Calculated properties

With DFT (r2SCAN), we obtain for tantalum-site ruthenium (Ru_Ta) in Ta2C in #164 a magnetic moment of Ru of 0.0 μB, a relaxation volume of -3.4 Å³ and a shortest Ru-C distance of 2.17 Å.

With r²SCAN+rVV10, we obtain for the ligand transfer F* + AlH(CH3)2 → H* + AlF(CH3)2, which hands H to a top Al atom (originally bonded to 2 O and 2 F) on a-Al2O3 surface, F surface density 7.2 nm⁻² (1.11 nm² surface cell) (remark: one patch of a glass that a learned potential made; the surface is metastable, as it has a lower form) a length of the new H-Al bond in the product of 1.56 Å.

With r²SCAN ΔSCF on r²SCAN+rVV10 geometries, we obtain for an F atom (bonded to Ga of the surface; accepting an H bond from O) of reacted F2 (split into F (on Ga and Zn) and F (on Ga)) on amorphous InGaZnO4 bearing 6.9 OH groups per square nanometer (coverage 0.86 × 10¹⁴ cm⁻²) (remark: its lab check passed, but had no case like this; one small patch, and a learned potential made the glass; the surface is metastable, as it has a lower form; other products may be lower) a core-level F 1s binding energy (from the vacuum level of the adsorbate-free surface, calibrated to one measured line) of 688.86 eV.

Calculations on the first transition state in the aqueous cleavage of the Si-O bond of Si(OH)3-OTi(OH)3 (a cluster model of a silicate of Ti) by F⁻ (3 further explicit waters, etchant at 1 mol/L, associative path; at this point: Si-F forms) with B3LYP-D4/C-PCM yield a Si-O distance (bond to the leaving group) of 1.634 Å, a magnitude of the imaginary frequency of 171 cm-1, a Si-F distance (forming bond) of 2.192 Å and an angle between the forming bond and the bond to the leaving group of 83 degrees.

Calculations on the bound H–vacancy pair, with the vacancy on the Ru site, in RuTi in #221 (H coordinated by 1 Ru and 4 Ti, vacancy formation energy included, H referenced to H2 gas and removed Ru to elemental Ru) with RPBE on rescaled r²SCAN geometries (remark: not checked against measurements) yield a solution energy (without zero-point energy) of 2.25 eV and a solution energy (with zero-point energy from r2SCAN) of 2.32 eV.

With ωB97M-V//PBE0-D3(BJ), we obtain for the gas-phase reaction SiH3OCH(CH2N(CH3)2)(CH3) → Hdmap + SiH2 (Hdmap: 1-dimethylamino-2-propanol) (remark: not checked against measurements) a reaction enthalpy at 298 K of 310.6 kJ/mol.

With DFT (r2SCAN), we obtain for monoclinic HfO2, space group P21/c, doped with gadolinium (6.25% of cation sites) and containing 1.56% compensating oxygen vacancies (coherent with the (111) plane of the polar phase at -2% biaxial strain, in its own most stable orientation, one SQS supercell (Hf30Gd2O63)) (remark: not checked against measurements; the monoclinic phase is strongly distorted) a shortest edge of the pseudocubic cell of 5.078 Å, a middle edge of the pseudocubic cell of 5.158 Å and a longest edge of the pseudocubic cell of 5.344 Å.

With HSE06 on r²SCAN geometries, we obtain for InGaZnO4 in the R3m structure with 11.1% Zr occupancy of the In positions (dopant density 1.4×10²¹ cm⁻³) (crystal with separate Ga and Zn layers, neutral dopants in a periodic supercell, undoped r2SCAN lattice parameters, without SOC) (remark: this method missed its lab check) a Fermi level above the valence band edge of 4.251 eV, a rise of the absorption edge of 1.269 eV, an optical effective mass of the electrons of 0.457 m_e and a unscreened plasma energy of 2.03 eV.

With LAK + Landauer transport, we obtain for F interstitial at the asymmetric Σ75 (3 -4 0)/(2 -11 10) grain boundary in bcc Mo (52.2°) (stability rank 67 (of 129 sites, from the most stable down) by ML interatomic potential, 0.67 solute atoms per nm² of area) (remark: the same calculation in r2SCAN missed its lab check on pure metals' clean boundaries) a specific resistance added to the clean boundary's of 0.084 fΩ m², a specific resistance of 1.08 fΩ m², a mean electron reflection probability (incident from the (3 -4 0) grain) of 55.5 %, a mean electron reflection probability (incident from the (2 -11 10) grain) of 54.8 % and a Landauer conductance per area of 0.5094 ×10¹⁵ S/m².

With HSE06-D3(BJ)//r²SCAN+rVV10, we obtain for the reaction Mo(cht)(CO)3 → Mo(cht)(CO)2* + CO (Mo(cht)(CO)3 = tricarbonyl(cycloheptatriene)molybdenum) at a full inhibitor layer of (dimethylamino)trimethylsilane (bound by SiMe3(NMe2) + H* → SiC3H9* + C2H7N; 2.8 per nm²), less one molecule per cell, on amorphous SiO2 surface bearing 4.1 OH groups per nm² (1.45 nm² supercell) (remark: not checked against measurements; one patch of a glass that a learned potential made; the slab has a lower form) a reaction energy (from the separated reactants to the adsorbed products) of 0.71 eV and a reaction energy (from the separated reactants to the separated products) of 0.86 eV.

With r²SCAN on HSE06 geometries, we obtain for the silicon–vacancy complex (Si_Zn–Va_Zn) in ZnO (charge +2, spin 1, about Cs symmetry, nucleus: Zn with 4 O at 1.93 to 2.01 Å, 2.01 Å from the atom with the most spin, mean of 2 alike) (remark: the isotropic part lacks core polarization) an isotropic ⁶⁷Zn hyperfine coupling a of -9.88 MHz and an axial ⁶⁷Zn hyperfine coupling b (A∥ = a + 2b) of 1.33 MHz.

With r²SCAN on r²SCAN+rVV10 geometries, we obtain for a surface Si atom (bonded to 3 Si, and to Ga of the adsorbate; 0.1 Å below the adsorbate-free surface's top heavy atom) beside reacted GaCl3 (split into Ga (on Si) and 3 × Cl (on Si)) on bare Si(100), with buckled dimers (p(2×2)) (coverage 0.85 per nm²) (remark: other products may be lower) a Bader charge of Si (ground state) of 0.04 e and a Bader charge of Si (with the core hole, counting its charge) of -1.25 e.

With B3LYP-D4/C-PCM with no outer waters, we obtain for aqueous [CuO(H2O)4]⁺ (square pyramidal, triplet) a O-H bond length of the most positive H of 0.972 Å, a zero-point energy of 261.7 kJ/mol and a coordination number of Cu of 5.

Calculations on gaseous MoHCl3 (name: trichlorohydridomolybdenum) with ωB97M-V//ωB97X-D3(BJ) yield a change in the cation's energy on relaxing from the neutral's geometry of -0.23 eV and a change in the anion's energy on relaxing from the neutral's geometry of -0.74 eV.

With DFT (r2SCAN), we obtain for an O atom (bonded to 2 Ga and 1 Zn; 3.12 Å from the defect) at an O vacancy (charge +2; the missing O was bonded to 3 Ga; nearest metals Ga at 2.0 Å, Ga at 2.1 Å, Ga at 2.2 Å, Zn at 2.7 Å and Zn at 3.1 Å) in amorphous phase of In-Ga-Zn-O with 1:2:1 cation stoichiometry (remark: such values missed their lab check; a learned potential made the glass) a quadrupole coupling C_Q of ¹⁷O of 5.35 MHz and a field-gradient asymmetry η of 0.40.

With DFT (r2SCAN), we obtain for Ca5Pt2 in #15 (r2SCAN-relaxed structure, b < c < a) a mean Fermi velocity of 4.01 ×10⁵ m/s.